Calculated properties

r²SCAN ΔSCF gives a hydroxyl's O at interstitial H (charge -1; with two electrons trapped on metals) in amorphous InGaZnO4 (cooled at 3 K/ps) (remark: a learned potential made the glass; without the cell's charged background, about 0.2 eV higher per unit of positive charge; some sites may ionize in a larger cell; some sites aren't minima in HSE06; most sites include a lasting rearrangement of the glass; most sites are probably less stable than at charge +1) a relative O 1s binding energy (O mean in the defect-free film set to zero), mean across the 3 sites with 1 In + 1 Zn coordination of 0.21 eV and a relative O 1s binding energy (O mean in the defect-free film set to zero), mean across the 3 sites with 1 In + 2 Zn coordination of 0.75 eV.